According to r2SCAN+rVV10, the (40-1) surface of monoclinic Ag2HfTe3 (C2/m, No. 12) (Te termination above half a layer of Ag and Te) has a tensile surface stress averaged over directions of 0.3 N/m.

According to r2SCAN+rVV10, the (10-14) surface of rhombohedral Ba2TeSe (R-3m, No. 166) (Ba2TeSe termination above Ba2TeSe) has a tensile surface stress averaged over directions of 0.6 N/m.

According to r2SCAN+U, the (10-14) surface of rhombohedral AgV(SO4)2 (R-3, No. 148) (O termination above O and O) has a tensile surface stress averaged over directions of 0.1 N/m.

According to r²SCAN, the (001) surface of orthorhombic TiCuGe (Pnma, No. 62) (Cu termination above Ge) has a tensile surface stress averaged over directions of 2.3 N/m.

At the r²SCAN level, the (100) surface of BaPdPtSn2 (P4/nmm) (ending in BaPdPtSn2 over BaPdPtSn2) shows a tensile surface stress averaged over directions of 1.6 N/m.

According to r²SCAN, the (001) surface of Pb3O(OH)2I2 (C2/m) (ending in I over Pb) has a tensile surface stress averaged over directions of 0.4 N/m.

At the r2SCAN+rVV10 level, the (100) surface of rock-salt lead(II) selenide (Fm-3m, No. 225) (PbSe termination above PbSe) shows a tensile surface stress averaged over directions of 0.1 N/m.

At the r2SCAN+rVV10 level, the (1110) surface of tetragonal Cd5TeS4 (I-4m2, No. 119) (Cd5TeS4 termination above Cd5TeS4) shows a tensile surface stress averaged over directions of 0.2 N/m.

At the r²SCAN level, the (100) surface of tetragonal MgHfRhIn (P4mm, No. 99) (half a layer of MgHf termination above RhIn) shows a tensile surface stress averaged over directions of 1.0 N/m.

According to r2SCAN+rVV10, the (01-15) surface of rhombohedral Ge2Se3 (R-3m, No. 166) (Se termination above Ge2Se) has a tensile surface stress averaged over directions of 1.0 N/m.

According to r²SCAN, the (112) surface of scheelite-type sodium perrhenate (O termination above O, O and O) has a tensile surface stress averaged over directions of 0.3 N/m.

At the r²SCAN level, the (0001) surface of trigonal TlPd2Se3 (P-3m1, No. 164) (Tl termination above 3 Se) shows a tensile surface stress averaged over directions of 0.3 N/m.

At the r²SCAN level, the (001) surface of monoclinic Sr2SiS4 (P2_1/m, No. 11) (Sr termination above S) shows a tensile surface stress averaged over directions of 0.2 N/m.

According to r2SCAN+rVV10, the (110) surface of cubic CaAuBi (half a layer of CaAuBi termination above CaAuBi) has a tensile surface stress averaged over directions of 0.7 N/m.

At the r2SCAN+rVV10 level, the (010) surface of orthorhombic BaPdSb2 (Cmcm, No. 63) (Sb termination above Ba) shows a tensile surface stress averaged over directions of 0.7 N/m.

According to r²SCAN, the (103) surface of Y3Co4B4N3 (I4/mmm) (ending in half a plane of Y over Y and Co) has a tensile surface stress averaged over directions of 2.0 N/m.

According to r²SCAN, the (001) surface of tetragonal PrCo2B2C (I4/mmm, No. 139) (half a layer of PrC termination above B) has a tensile surface stress averaged over directions of -0.9 N/m.

According to r²SCAN, the (31-2) surface of Co3Ni8 (C2/m) (ending in Co3Ni8 over Co3Ni8) has a tensile surface stress averaged over directions of 2.2 N/m.

At the r²SCAN level, the (10-10) surface of hexagonal LiTaO2 (P6_3/mmc, No. 194) (Ta (out of TaO2) termination above 2 O (out of TaO2) and 2 Li) shows a tensile surface stress averaged over directions of 3.0 N/m.

According to r²SCAN, the (101) surface of tetragonal Co2Ni3Cu (P4/mmm, No. 123) (CoNi termination above NiCu) has a tensile surface stress averaged over directions of 1.8 N/m.

At the r²SCAN level, the (310) surface of tetragonal HfTi4Bi4 (I4/m, No. 87) (Bi termination above Ti, Bi and Ti) shows a tensile surface stress averaged over directions of 0.3 N/m.

At the r²SCAN level, the (101) surface of tetragonal ZnHfN2 (I4_1/amd, No. 141) (ZnN termination above HfN) shows a tensile surface stress averaged over directions of 0.5 N/m.

At the r²SCAN level, the (103) surface of tetragonal LaNi2Ge2 (I4/mmm, No. 139) (Ni termination above Ge) shows a tensile surface stress averaged over directions of -0.5 N/m.

According to r²SCAN, the (111) surface of cubic Zr3In (Pm-3m, No. 221) (Zr3In termination above Zr3In) has a tensile surface stress averaged over directions of 1.2 N/m.

At the r²SCAN level, the (10-12) surface of Cu3PO4 (P-3m1) (ending in 2 Cu (out of Cu2O2) over O, 2 O (out of Cu2O2) and Cu) shows a tensile surface stress averaged over directions of 0.7 N/m.

According to r²SCAN, the (001) surface of orthorhombic TcAl6 (Cmcm, No. 63) (half a layer of Al termination above Al) has a tensile surface stress averaged over directions of 0.6 N/m.

At the r²SCAN level, the (10-10) surface of BiAlIrO6 (P-31c) (ending in half a plane of Bi2O4 over AlIr) shows a tensile surface stress averaged over directions of -0.7 N/m.

At the r²SCAN level, the (100) surface of monoclinic V12O29 (C2/m, No. 12) (half a layer of O termination above O and O) shows a tensile surface stress averaged over directions of 0.0 N/m.

According to r²SCAN, the (110) surface of orthorhombic Sc3Se4 (Cmmm, No. 65) (half a layer of Sc termination above 2 Se) has a tensile surface stress averaged over directions of -0.6 N/m.

At the r2SCAN+rVV10 level, the (111) surface of NaCl-type lanthanum monosulfide (half a layer of La termination above S) shows a tensile surface stress averaged over directions of 0.3 N/m.

At the r²SCAN level, the (001) surface of triclinic LiInNb3Cl9 (P-1, No. 2) (Cl termination above In and Cl) shows a tensile surface stress averaged over directions of -0.2 N/m.

According to r²SCAN, the (100) surface of beta-tin (Sn termination above Sn) has a tensile surface stress averaged over directions of 0.2 N/m.